Al2SbAs (P-4m2), Ba on Al's site, an ordered alloy by r²SCAN+rVV10 => distance from the Ba atom to its nearest neighbour, Sb (charge +1) 3.09 Å, displacement of the Ba atom from the lattice site (charge +1) 1.15 Å, distance from the Ba atom to its nearest neighbour, As (charge 0) 3.01 Å, displacement of the Ba atom from the lattice site (charge 0) 0.78 Å, distance from the Ba atom to its nearest neighbour, As (charge -1) 3.02 Å, displacement of the Ba atom from the lattice site (charge -1) 0.92 Å
β-Si<sub>3</sub>N<sub>4</sub>(0001) surface with 6.0 NH<sub>2</sub>/nm² and 6.0 NH/nm², reaction N-SiH(NMe2)2* + NH2 → N-SiH(NH2)(NMe2)* + NMe2 (ligand's substitution by a radical; following N-H* + SiH(NMe2)3 → N-SiH(NMe2)2* + HNMe2; the grafted Si is bonded to one NH of the surface), A = 1.50 nm² per surface cell by transition-state theory on r²SCAN+rVV10 (remark: not checked against measurements; a barrierless path may exist) => log10 of the rate of crossing the barrier in s⁻¹ (from the gas at 1 Torr, per free site, 100 °C) 2.2, log10 of the rate of crossing the barrier in s⁻¹ (from the gas at 1 Torr, per free site, 200 °C) 2.1, log10 of the rate of crossing the barrier in s⁻¹ (from the gas at 1 Torr, per free site, 300 °C) 2.1, log10 of the rate of crossing the barrier in s⁻¹ (from the gas at 1 Torr, per free site, 400 °C) 2.1